{"formula": "HfO2:In (Pca2₁, 6.25% cation-site substitution, 1.56% of O sites vacant for charge balance)", "case": "+2% biaxially strained (001) film, disorder represented by a single Hf30In2O63 SQS, concerted polarization flip along the tetragonal pathway", "xc": "HSE06 on r²SCAN+rVV10 geometries", "remark": "not checked against measurements; the path passes a structure below both polar states; the tetragonal structure is no minimum here, so the path may pass by others", "polarisation switching barrier [meV per formula unit]": 51.5}
{"formula": "quartz-type germanium(IV) oxide", "case": "pair made of a substitutional Y impurity at the Ge site and a substitutional N impurity at the O site, charge 0, spin 1, about C1 symmetry, nucleus: Y with 5 O at 2.04 to 2.84 Å and 1 N at 2.56 Å, part of the defect, 2.56 Å from the atom with the most spin", "xc": "r²SCAN on HSE06 geometries", "net spin within the atom's Voronoi cell [electrons]": -0.007}
{"formula": "rock salt zirconium(III) nitride", "case": "substitutional S impurity at the Zr site", "xc": "GGA-PBEsol", "remark": "not checked against measurements", "P_min, lowest principal value of the elastic dipole tensor Pij (P > 0 for expansion) [eV]": 8.9, "intermediate eigenvalue of the elastic dipole tensor (positive for lattice expansion) [eV]": 8.9, "elastic dipole tensor, max. principal value (> 0 for expansion) [eV]": 10.2}
{"formula": "reaction Cu(hfac)(vtms)* → Cu(vtms)* + hfac* on Al/Cu-terminated θ-CuAl2(101)", "case": "hfac: hexafluoroacetylacetonate, vtms: vinyltrimethylsilane, SiC5H12", "xc": "harmonic transition-state theory on optB88-vdW//rev-vdW-DF2", "remark": "the same calculation in rev-vdW-DF2 missed its lab check on barriers; the surface itself rearranges", "log10(k_rev/s⁻¹) at 300 °C, per site at unit coverages": 6.6}